Computed values

According to r²SCAN+rVV10, substitutional yttrium at the Hf site in the 180° polarization domain wall lying on (010) in Pca2_1 HfO2 (tetragonal pattern retained, polar layers in registry, -2% biaxial strain perpendicular to the polar axis, charge state -1, defect at fractional (0, 0, 0) of the non-polar parent, 52 Å² of wall area per defect) (remark: not checked against measurements; the wall is held partway through a step, so it depends on the defects' spacing; uncorrected for its images' field, which can attract the wall) has a binding energy to the wall (positive if they attract) of 0.195 eV.
According to RPBE on r²SCAN geometries, aluminum diffusing by the vacancy mechanism in Ni3Si (Pm-3m, cubic) (substitutional on the Ni site, paired with V_Ni) (remark: not checked against measurements; an upper bound; activation energies built on it missed their lab check) has a migration barrier (in all three dimensions) of 0.88 eV and a top of the highest hop in which the guest moves (above the lowest guest-vacancy pair) of 0.70 eV.
At the DD-PBE0 on HSE06 geometries level, a Tc-for-Hf substitution in m-hafnia (defect charge +2, electron spin 1/2, point symmetry ~C1) shows a net spin on all the Hf atoms of 0.02 electrons, a net spin on all the O atoms of 0.18 electrons and a net spin on all the Tc atoms of 0.81 electrons.
According to RPBE//rev-vdW-DF2, Al(CH3)2 adsorbed on (110)-oriented, Al/Co-terminated CoAl after prior adsorption of 3.3 PF3 per nm² (cell cross-section 0.91 nm^2) (remark: the same calculation in rev-vdW-DF2 missed its lab check on clean surfaces; an adsorbed state may be short-lived) has a formation energy (against Al(s), CH4(g) and H2(g)) of 1.09 eV and a change in adsorption energy from the clean surface (positive if weaker) of 0.53 eV.